Simulation summary

[HSE06 hybrid DFT] zinc-blende AlAs (F-43m), V on Al's site: zero phonon line (hole capture at charge -1) = 1.70 eV, relaxation energy (hole capture at charge -1) = 0.21 eV, mean phonon energy (hole capture at charge -1) = 36 meV, lower bound on the Huang Rhys factor (hole capture at charge -1) = 5.8, classical barrier to nonradiative capture (hole capture at charge -1) = 2.67 eV, emission peak if radiative (hole capture at charge -1) = 1.49 eV
[r²SCAN with HSE06 band edges] CuAlSeS (I212121, No. 24), ytterbium substituting for copper, growth conditions giving the lowest defect formation energy (remark: further charges may be stable): formation energy with Fermi level in mid gap = 1.79 eV
[r2SCAN meta-GGA] Sc4Ir7Si6(211) slab (Im-3m, No. 229), outermost layer Si, subsurface 2 Si: work function = 4.84 eV
[r²SCAN+rVV10] YBrF2 (R-3m, No. 166): nearest neighbours (Y–F) = 2.25 Å, nearest neighbours (Y–Br) = 3.00 Å
[r2SCAN meta-GGA] FeCo3(110) slab (P4/mmm, No. 123), outermost layer FeCo3, subsurface FeCo3: moment within spheres of topmost atoms (Fe) = 3.13 μB, moment within spheres of topmost atoms (Co) = 2.03 μB
[r2SCAN meta-GGA] IrO2 (P42/mnm), Ir and O on each other's sites, charge: 0: energy to exchange two nearby atoms = 6.94 eV
[r2SCAN meta-GGA] ZnS0.031O0.969 (F-43m, No. 216), random solid solution: mixing energy = 10.1 meV/atom, interaction parameter = 0.680 eV per shared site, density = 5.68 g/cm³, volume above Vegard's law = -0.2 %
[HSE06 hybrid DFT] MgGa2SiAs4 (I-42m, No. 121), gallium vacancy (remark: further charges may be stable): transition level above valence band (+3/+1) = 0.13 eV, transition level below conduction band (+3/+1) = 1.42 eV, transition level above valence band (+1/-2) = 0.85 eV, transition level below conduction band (+1/-2) = 0.70 eV, transition level above valence band (-2/-3) = 1.13 eV, transition level below conduction band (-2/-3) = 0.42 eV